- Y3Ge5(010) on a Pd2Si(10-10) substrate: r2SCAN+rVV10 shortest nearest-neighbour distance across the interface 2.41 Å, Φ(Y3Ge5) − Φ(Pd2Si) -0.903 eV
- hexagonal YSi2(10-10) on a TeO3(12-32) substrate: r2SCAN+rVV10 (remark: this method failed a lab check: work of separation) ideal work of separation 3.98 J m⁻²